Computed values

HfNiP [#62] by r2SCAN => calculated band gap Eg 0.00 eV
ZnMn2SnO6 [#146], absolute temperature 300 K by r2SCAN+U => frequency ω at which the normalized cumulative κL of 100 nm grains reaches 50% 81 cm⁻¹, frequency ω at which the normalized cumulative κL of 100 nm grains reaches 90% 186 cm⁻¹
2H-zinc sulfide, conduction electrons by HSE06 + spin-orbit coupling => S at carrier concentration 1e+20 cm⁻³ and T = 300 K -31 μV K⁻¹
SnV4O12 [#5], holes by HSE06 + spin-orbit coupling (remark: The holes are so heavy that they may hop rather than move in bands, which the calculation assumes) => maximum power factor divided by relaxation time at 300 K 4.9 ×10¹⁰ W/(m K² s), maximum power factor divided by relaxation time at 600 K 5.0 ×10¹⁰ W/(m K² s), maximum power factor divided by relaxation time at 900 K 5.9 ×10¹⁰ W/(m K² s)
BaSi4O9 [#150], conduction electrons by r2SCAN + spin-orbit coupling => S at carrier concentration 1e+18 cm⁻³ and T = 300 K -447 μV K⁻¹, S at carrier concentration 1e+19 cm⁻³ and T = 300 K -254 μV K⁻¹, S at carrier concentration 1e+20 cm⁻³ and T = 300 K -97 μV K⁻¹, S at carrier concentration 1e+21 cm⁻³ and T = 300 K -40 μV K⁻¹
BaCa4Cu2N4 [#130] by r2SCAN => square root of the c-axis mean-square displacement (MSD) of N at 298 K 0.081 Å, root-mean-square displacement of nitrogen perpendicular to the c axis at 298 K 0.100 Å
ZrSnO3 [R-3] by r2SCAN+rVV10 => F_vib(50 K) 58 meV/atom, F_vib(100 K) 56 meV/atom, F_vib(200 K) 44 meV/atom, F_vib(298 K) 24 meV/atom, F_vib(600 K) -73 meV/atom, F_vib(1000 K) -259 meV/atom
ZnGa2S4 (zinc thiogallate) [#111], absolute temperature 600 K by r2SCAN => frequency ω at which the normalized cumulative κL of 100 nm grains reaches 50% 69 cm⁻¹, frequency ω at which the normalized cumulative κL of 100 nm grains reaches 90% 121 cm⁻¹